Computed values

Task: estimate the DFT-PBEsol result for Sn3Ge3S2Te4 (Cm).
Answer: length of lattice vector a 21.90 Å, b lattice parameter 4.185 Å, c 7.379 Å and β (conventional cell) 109.6 degrees

Task: estimate the DFT-r2SCAN result for Ti2IrGe2 (C2/m).
Answer: length of lattice vector a 9.647 Å, b lattice parameter 3.918 Å and c 9.426 Å

Task: estimate the DFT-r2SCAN result for magnesium at the lithium position (MgLi) in Li₂LaAlO₄ (I4̄2m, tetragonal) (1 in 8).
Answer: length of lattice vector a 5.270 Å, c 6.574 Å, average bond length at the dopant site (4 nearest neighbors) 1.978 Å and relative change in volume per atom 1.573 %

Q: What does DFT-r2SCAN give for Pb4STe3 (P-1)?
A: The length of lattice vector a is 4.523 Å, the b lattice parameter is 7.817 Å, the c is 7.830 Å, the mass per unit volume is 7.909 g/cm^3, the nearest-neighbor distance averaged over all atoms is 3.125 Å and the average distance between S and its 6 nearest neighbours is 3.055 Å.

Q: What does DFT-r2SCAN give for Cd substituting for Ga (site 2 of 4) in Ga4Al4AsSb7 (Cm) (25% Cd)?
A: The length of lattice vector a is 14.41 Å, the b lattice parameter is 4.312 Å, the c is 15.10 Å, the average bond length at the dopant site (4 nearest neighbors) is 2.780 Å and the relative change in volume per atom is 2.047 %.

Task: estimate the DFT-r2SCAN result for As substituting for Se (next to 6 Sn) in Pb2Sn4S3Se3 (P-3m1) (1 in 9).
Answer: length of lattice vector a 4.216 Å, c 20.55 Å, average bond length at the dopant site (6 nearest neighbors) 2.879 Å and relative change in volume per atom -0.379 %

Q: What does DFT-r2SCAN give for beryllium at the silicon position (BeSi) (site 4 of 8) in 24R-carborundum (R3m, rhombohedral) (12.5% Be)?
A: The length of lattice vector a is 3.061 Å, the c is 60.83 Å, the average bond length at the dopant site (4 nearest neighbors) is 1.931 Å and the relative change in volume per atom is -0.467 %.

Q: What does DFT-r2SCAN give for germanium at the molybdenum position (GeMo) in barium molybdate(VI) (BaMoO₄) (C2/c, monoclinic) (1 in 4)?
A: The length of lattice vector a is 7.964 Å, the b lattice parameter is 12.72 Å, the c is 5.652 Å, the average bond length at the dopant site (4 nearest neighbors) is 1.762 Å and the relative change in volume per atom is -0.139 %.

Task: estimate the DFT-r2SCAN result for Ti₃Ta₂NbRu₆ (P4mm, tetragonal).
Answer: length of lattice vector a 4.388 Å and c 9.384 Å

Task: estimate the DFT-r2SCAN result for Sc₄RhPd₃ (P4/mmm, tetragonal).
Answer: length of lattice vector a 3.233 Å and c 13.42 Å

Q: What does DFT-r2SCAN give for Ni substituting for Cu in Ti2CoCu (Fm-3m) (1 in 8)?
A: The length of lattice vector a is 5.994 Å, the average bond length at the dopant site (8 nearest neighbors) is 2.578 Å and the relative change in volume per atom is -0.405 %.

Q: What does DFT-r2SCAN give for ZrTi2VN4 (F222)?
A: The length of lattice vector a is 6.117 Å, the b lattice parameter is 6.159 Å and the c is 8.645 Å.

Task: estimate the DFT-r2SCAN result for Hf₃TaRu₂ (P4/mmm, tetragonal).
Answer: length of lattice vector a 3.227 Å and c 10.29 Å

Q: What does DFT-r2SCAN give for ruthenium at the molybdenum position (RuMo) (site 2 of 2) in beta′-molybdic anhydride (1 in 8)?
A: The length of lattice vector a is 7.233 Å, the b lattice parameter is 7.492 Å, the c is 10.75 Å, the average bond length at the dopant site (4 nearest neighbors) is 1.833 Å and the relative change in volume per atom is -2.311 %.

Q: What does DFT-PBEsol give for zirconium at the vanadium position (Zr_V) in gadolinium orthovanadate (GdVO₄) (I4₁/amd, tetragonal) (16.7% Zr)?
A: The length of lattice vector a is 7.202 Å, the c is 6.401 Å, the average bond length at the dopant site (4 nearest neighbors) is 1.931 Å and the relative change in volume per atom is 2.145 %.

Task: estimate the DFT-r2SCAN result for S substituting for O (next to 3 Ga) in Ga4TiO8 (P-1) (1 in 16).
Answer: length of lattice vector a 3.051 Å, b lattice parameter 6.548 Å, c 8.014 Å, average bond length at the dopant site (3 nearest neighbors) 2.207 Å and relative change in volume per atom 4.074 %